| formula | symmetry | case | theory | remark | result | lab value |
|---|---|---|---|---|---|---|
| monoclinic Zn2InGaAl2O8 | C2/m, #12 | - | DFT (PBEsol) | - | calculated band gap Eg 2.46 eV | - |
| PdAu | Pm-3m | (110) surface, 11.4 Å film | EAM (force field) | - | surface formation energy 1.24 J m⁻² | - |
| CdCl2 | R-3m | - | DFT (PBE) | doubtful: it includes the strain energy of another functional's geometry | heat of formation -1.13 eV atom⁻¹ | formation enthalpy = -389 kJ/mol (C19, 298 K) |
| Si2CN4 | Aea2 | (100) surface, 11.0 Å film | DFT (PBEsol) | - | CBM depth below vacuum 2.92 eV | - |
| Ga6Te5Se | - | sheet | PBE+D3(BJ) | doubtful: it includes the strain energy of another functional's geometry | heat of formation -0.28 eV atom⁻¹ | - |
| (0 0 1) tetragonal ZrNi4As2 surface | P4_2/mnm, #136 | 5.6 Å thick film | DFT (PBEsol) | - | mean nearest-neighbour distance 2.362 angstrom; distance between the top and bottom atomic planes of the slab 4.035 angstrom; minimum nearest-neighbour distance 2.263 angstrom | - |
| monoclinic HfZr2S6 | C2/m, #12 | freestanding sheet, 2 monolayers | PBE+D3(BJ) | - | energy of cleavage 0.42 J m⁻² | - |
| Cu3BiSe2O8Cl | Pmmn | neutral Cu-on-Se antisite, 30-atom cell, from the pure elements | PET-OMat-S+D3(BJ) (machine-learned potential) | - | formation energy E_f 2.62 eV | - |
| monoclinic WReSe4 | Cm, #8 | - | PET-MAD-S 1.6 (machine-learned potential) | doubtful: it includes the strain energy of another functional's geometry | heat of formation -0.37 eV atom⁻¹ | - |
| (11-20) gamma-MoC surface | P-6m2, #187 | 5.8 Å thick film | MACE-MPA-0 (machine-learned potential) | - | surface formation energy 3.06 J m⁻² | - |
| (0 1 0) orthorhombic HfTiN surface | Cmmm, #65 | 7.5 Å thick film | DFT (PBEsol) | - | work function Φ 3.62 eV | - |
| A-La2O3 | - | strontium-for-lanthanum substitution (Sr_La), 1 in every 12 substituted | r2SCAN meta-GGA | - | total magnetic moment per cell 1.001 μ_B; largest single-site spin moment (m_max) 0.087 μ_B | - |